With mBEEF, we obtain for BaMgAu2Al2 in P-3m1 a density of states within about 0.2 eV of the Fermi level of 0.366 states/eV per atom. Calculations on the (1 0 0) Zr3SiN surface in Cmcm (thickness t = 3.4 Å) with HSEsol yield a density of states within about 0.2 eV of the Fermi level of 0.666 states/eV per atom.